DFT results

Task: estimate the DFT-PBEsol result for tetragonal Zr$_3$V$_2$CrAs$_3$ in I4/mmm, no. 139.
Answer: maximum local magnetic moment 1.48 Bohr magnetons, μ$_{0M}$ 0.00 T, magnitude of the spin polarization at the Fermi level 0.00 % and energy by which FM order is favored over the best competing order -51 meV per magnetic atom

Q: What does DFT (r2SCAN) give for Tl2InTaS5 in I4/m?
A: The heat of formation is -0.78 eV atom⁻¹.

Q: What does DFT (r2SCAN) give for orthorhombic Ti$_4$GaB$_6$ in Cmmm, no. 65?
A: The V/N is 9.7 Å^3/atom.

Task: estimate the DFT (r2SCAN) result for monoclinic BeMnF$_6$ in P2$_1$/c, no. 14.
Answer: average voltage vs. Li down to 1.5 V 3.16 V, lithium storage capacity with a lower cutoff voltage of 1.5 V 602 mAh/g and volume expansion on discharge to 1.5 V vs. Li metal 22 %